2H-WSe2:P (P63/mmc, 6.25% Se-site substitution, [P] = 2.0×10²¹ cm⁻³), bulk layered crystal, periodic array of neutral dopants, at the undoped r2SCAN+rVV10 lattice, no spin-orbit coupling by HSE06 on r2SCAN+rVV10 geometries (remark: not checked against measurements) → energy of the conduction valley at 0.25 of the way from K to H relative to the band edge (undoped host) 0.259 eV, change on doping in the energy of the conduction valley at 0.25 of the way from K to H relative to the band edge -0.087 eV, depth of the valence valley at K below the valence band edge (undoped host) 0.192 eV, change on doping in the depth of the valence valley at K below the valence band edge 0.368 eV
gaseous SiHF2Br, name: bromodifluorosilane by ωB97M-V//ωB97X-D3(BJ) → Si 3p share of the extra electron's orbital in the relaxed anion 36 %, Si 3s share of the extra electron's orbital in the relaxed anion 24 %, Br 4p share of the extra electron's orbital in the relaxed anion 22 %, F 2p share of the extra electron's orbital in the relaxed anion 10 %, share of the extra electron's orbital in the relaxed anion that lies outside the free atoms' occupied shells 5 %, root-mean-square radius of the extra electron's orbital in the relaxed anion 1.9 Å
neutral B atom interacting with a neutral Al atom in vacuum, lowest electronic state found, the interaction energy over the bare nuclei's repulsion by scalar-relativistic r2SCAN (remark: not checked against measurements) → screening function (0.7 Å apart) 0.0564, screening function (0.8 Å apart) 0.0425, screening function (0.9 Å apart) 0.0329, screening function (1 Å apart) 0.0255, screening function (1.1 Å apart) 0.0193, screening function (1.2 Å apart) 0.0140
gas-phase dissociative electron attachment e⁻ + AlMe3(NH3) → AlMe2(NH3)⁻ + CH3 by r2SCAN-D4//ωB97X-D3(BJ) (remark: not checked against measurements) → thermochemical threshold energy at 0 K 3.20 eV
a-Si3N4 with 4.3 NH2/nm² and 4.3 NH/nm², bis(cyclopentadienyl)dimethylhafnium adsorbed on a full inhibitor layer of acetylacetone (enol) (bound by Hacac + NH2* → C5H7O2* + NH3; 3.4 per nm²), 1.16 nm² cell by transition-state theory on r2SCAN+rVV10 (remark: not checked against measurements; one patch of a glass that a learned potential made; the slab has a lower form; with estimated vibrations) → Arrhenius activation energy of molecular desorption (250 °C) 0.64 eV, log10 of the prefactor of molecular desorption in s⁻¹ (250 °C) 17.8, log10 of the rate constant of molecular desorption in s⁻¹ (150 °C) 10.1, log10 of the rate constant of molecular desorption in s⁻¹ (250 °C) 11.6, log10 of the rate constant of molecular desorption in s⁻¹ (350 °C) 12.6
gas-phase dissociative electron attachment e⁻ + GaMeF → GaMe + F⁻ by r2SCAN-D4//ωB97X-D3(BJ) (remark: not checked against measurements) → thermochemical threshold energy at 0 K 0.96 eV
Al2O3 (amorphous, 7.2 surface OH per nm²), surface Al atom (bonded to 4 O, and to Cl of the adsorbate; 1.5 Å below the adsorbate-free surface's top heavy atom) beside reacted HCl (split into Cl (on Al) and H (on O)), coverage 0.90 per nm² by HSE06 ΔSCF on r2SCAN+rVV10 geometries (remark: its lab check passed, but had no case like this; one small patch, and a learned potential made the glass; the surface is metastable, as it has a lower form; its calibration, in a metal, may not carry over; other products may be lower) → core-level Al 2p3/2 binding energy (from the vacuum level of the adsorbate-free surface, calibrated to one measured line) 79.91 eV
HfO2 (Pca21), C on O's site next to Mg on Hf's site, in its lowest form at each charge by HSE (remark: the supercell may bias an open shell's anisotropy; not checked against measurements) → lowest principal value of the elastic dipole (positive if it expands the crystal) (charge +1, Fermi level at the valence band top) -5.3 eV, middle principal value of the elastic dipole (positive if it expands the crystal) (charge +1, Fermi level at the valence band top) 3.6 eV, highest principal value of the elastic dipole (positive if it expands the crystal) (charge +1, Fermi level at the valence band top) 9.3 eV
amorphous In-Ga-Zn-O (In:Ga:Zn = 2:1:2), O atom (bonded to 1 In, 1 Ga and 1 Zn; 2.77 Å from the defect) at an O vacancy (charge 0; the missing O was bonded to 2 In, 1 Ga and 1 Zn; nearest metals Zn at 1.5 Å, In at 1.9 Å, Ga at 2.5 Å, In at 2.6 Å and Zn at 3.1 Å) by r²SCAN (remark: such values missed their lab check; a learned potential made the glass) → quadrupole coupling C_Q of ¹⁷O 4.96 MHz, field-gradient asymmetry η 0.20
solid Al(C9H22N3Si)(Me)2 (C9H22N3Si has SMILES [CH2-][Si](C)(C)C1N(C)CN(C)CN1C), molecular crystal, space group P21/c, 4 formula units per primitive cell by PBE0-D4//rev-vdW-DF2 (remark: the same calculation in rev-vdW-DF2 missed its lab check on differences between like compounds) → static sublimation energy (no vibrations) 97.4 kJ/mol, sublimation enthalpy at 298 K (estimated as the static energy minus 2RT) 92.5 kJ/mol, D4 dispersion part of the static sublimation energy 99.9 kJ/mol
Ru (P63/mmc, no. 194), kink in the alternating A- and B-type close-packed steps on the (0001) surface, unreconstructed, from the vicinal (-1 3 -2 18) surface with kinks 6.7 Å apart and terraces 8.4 Å wide, mean of the A and B steps by GGA-PBEsol → lowering of the kink energy by relaxation 15 meV, number of missing neighbours per kink (within 3.15 Å, beyond the straight step's) 1
gaseous Si(OMe)2(OiPr), name: isopropoxodimethoxosilicon by ωB97X-D3(BJ) → Hirshfeld charge on the Si atom 0.40 e, Hirshfeld charge on each methoxo ligand -0.14 e, Hirshfeld charge on the isopropoxo ligand -0.12 e, Hirshfeld spin population on the Si atom 0.70, Hirshfeld spin population on each methoxo ligand 0.1, Hirshfeld spin population on the isopropoxo ligand 0.10